Formula  Symmetry  Case  Functional  Remark  Result
zinc-blende GaP  F-43m  In on Ga's site, neutral  r²SCAN  -  isotropic on-site force constant of In 10.7 eV/Å²
free-standing 2H-MoSe2 monolayer containing O_Se next to V_Se in the opposite Se sublayer  -  -  rev-vdW-DF2  -  q at E_F = E_VBM + E_g/2 0.00 e
dissociation step *SiCl2CH3 → *CH3 + *SiCl2 on the (0001) facet of Ru  -  -  harmonic transition-state theory on rev-vdW-DF2  this method missed its lab check on barriers  log10 of the forward rate coefficient in s⁻¹ at 200 °C 5.0; log10 of the forward rate coefficient in s⁻¹ at 300 °C 6.3; log10 of the forward rate coefficient in s⁻¹ at 400 °C 7.2; log₁₀(k_−1/s⁻¹), reverse step, per site with θ = 1 for each reacting adsorbate, T = 300 °C 5.2
polar Pca2₁ ZrO2 containing Sc on 6.25% of cation sites together with compensating O-site vacancies on 1.56% of O sites  -  (001) film with ε_xx = ε_yy = +2% in the film plane, one quasirandom Zr30Sc2O63 supercell, monodomain, index 1 for the long axis, index 3 for the polarization direction relative to fluorite  DFT-LDA  not checked against measurements  piezoelectric tensor element e33 -2.12 C/m2; piezoelectric tensor element e31 -1.94 C/m2; piezoelectric tensor element e32 -1.75 C/m2; piezoelectric tensor element e15 -0.38 C/m2; piezoelectric tensor element e24 0.61 C/m2
monoclinic hafnium(IV) oxide  P2_1/c, monoclinic  Si in an interstitial position  HSE  a lower state may be missing; the host's gap may be too narrow; this method missed its lab check  (4+/2+) thermodynamic transition level above the valence band edge 3.30 eV; (4+/2+) thermodynamic transition level below the conduction band edge 2.38 eV; (2+/0) thermodynamic transition level above the valence band edge 4.65 eV; (2+/0) thermodynamic transition level below the conduction band edge 1.04 eV
CH4* → CH3* + H* on Rh(111) at a CH3 precoverage of 6.0 nm⁻²  -  surface cell area 1.01 nm²  RPBE//rev-vdW-DF2  the search may have missed a lower arrangement of the layer  reverse reaction barrier with respect to separately adsorbed products 0.28 eV; energy of the activated complex relative to the reactant in the gas phase 1.10 eV; ΔE_TS relative to the clean surface (gas-phase reference for both) 0.07 eV
ligand-exchange intermediate for Al(C2H5)3(g) + Al(CH3)3(g) → Al(C2H5)2(CH3)(g) + Al(C2H5)(CH3)2(g)  -  2S+1 = 1, both reactant-side and product-side bonds present  PBE0-D3(BJ)//ωB97X-D3(BJ)  not checked against measurements  enthalpy at 298 K with respect to the infinitely separated reactants -98.5 kJ mol⁻¹
amorphous-phase InGaZnO4  -  O atom (bonded to 2 In, 1 Ga and 1 Zn at 1.91 to 2.41 Å), pristine, quenched model 3  HSE06 on r2SCAN geometries  such values missed their lab check; a learned potential made the glass  nuclear quadrupole coupling constant C_Q of ¹⁷O -2.33 MHz
interstitial F in amorphous In-Ga-Zn oxide (In:Ga:Zn = 1:3:2)  -  at a site where it rests at charge -1 as a fluoride ion, with F bonded to Ga at 1.98 Å, In at 2.37 Å, Fermi level at the conduction band minimum, against ½F2  HSE  a learned potential made the glass; not checked against measurements; one site in one model  defect formation energy, q = -1 -2.94 eV
LiNbO3-type lithium metatantalate  -  Si substitutional on Ta  HSE  -  closest silicon–oxygen distance, charge state +3 1.60 Å; silicon displacement from the lattice site in the +3 charge state 0.95 Å; closest silicon–oxygen distance, charge state -1 1.78 Å; silicon displacement from the lattice site in the -1 charge state 0.01 Å
a shorted capacitor of polar (Pca21) ZrO2 (111) between Ni(111) electrodes  -  6 cation planes thick, fcc Ni strained to fit the film, abrupt single-domain model, polarization counted from cubic fluorite, planes counted from the interface that the polarization points away from  r2SCAN+rVV10  not checked against measurements  out-of-plane polar cation–anion displacement in cation layer 1 0.16 Å; out-of-plane polar cation–anion displacement in cation layer 2 0.17 Å; out-of-plane polar cation–anion displacement in cation layer 3 0.18 Å; out-of-plane polar cation–anion displacement in cation layer 4 0.17 Å; out-of-plane polar cation–anion displacement in cation layer 5 0.18 Å; out-of-plane polar cation–anion displacement in cation layer 6 0.20 Å
unpassivated (010)-oriented NiSi (Pnma axes, with b the smallest lattice constant)  -  reaction aniline → C6H6N* + H* (by C-H scission), 1.13 nm² supercell  RPBE//r2SCAN+rVV10  not checked against measurements; the slab has a lower form  reaction energy before product desorption, relative to the separated reactants -0.75 eV
bare RuAl (110) substrate  -  Cl atom (in Cl3Hf; bonded to Hf; Cl-Hf 2.33 Å) of reacted HfCl4 (split into Cl3Hf (on Al and Ru) and Cl (on Al and Ru)), θ = 1.00 nm⁻²  r2SCAN ΔSCF on r2SCAN+rVV10 geometries  not checked against measurements; other products may be lower  ΔE_B(Cl 2p3/2) relative to Hf-bonded Cl in HfCl4 gas with the surface's pre-adsorption work function added -2.88 eV; initial-state Cl 2p3/2 chemical shift referenced to Hf-bonded Cl in the free HfCl4 molecule, after adding the surface's pre-adsorption work function -0.92 eV; final-state contribution to the Cl 2p3/2 core-level shift relative to Cl bonded to Hf in gas-phase HfCl4, with the work function of the adsorbate-free surface added -1.96 eV
O interstitial in an amorphous Ga-Zn mixed oxide (Ga:Zn = 1:5 by moles of metal)  -  site whose relaxed q = 0 state is a peroxy group, bonds in Å: first O to Ga 1.94, Zn 2.05 and Zn 2.23, second O to Zn 1.97 and 2.14  r²SCAN  a learned potential made the glass; not checked against measurements, and a related check on crystals missed; one site in one model  (0/2-) thermodynamic transition level above the valence band edge 0.36 eV
surface-hydroxylated m-ZrO2(-111) (4.5 OH_br/nm²)  -  N atom (bonded to 2 C and Si, and to Zr of the surface) of intact adsorbed SiMe3(NMe2), θ = 0.75 nm⁻²  r2SCAN ΔSCF on r2SCAN+rVV10 geometries  not checked against measurements; a bond of the surface opens  XPS chemical shift of N 1s with respect to N bonded to 2 C and one Si in gaseous (dimethylamino)trimethylsilane -0.18 eV; N 1s core-level shift in the initial-state approximation, referenced to N bonded to 2 C and Si in gaseous Me3SiNMe2 1.21 eV; relaxation contribution to the N 1s XPS chemical shift (referenced to N with 2 C and one Si as bonded neighbors in TMSDMA vapor) -1.39 eV
clean TaC(100) surface with an adsorbed Ta_5 cluster  -  minimum-energy piled-up or vertical arrangement  r2SCAN+rVV10  -  shortest Ta-Ta bond length in the cluster 2.52 Å; nearest-neighbour distance to surface C 2.02 Å; Q_Bader of the cluster 1.51 e; total Hirshfeld spin moment of the cluster 0.0 μ_B; metal–support adhesion energy of the whole cluster, with the free cluster held in its adsorbed shape (positive if bound) 18.14 eV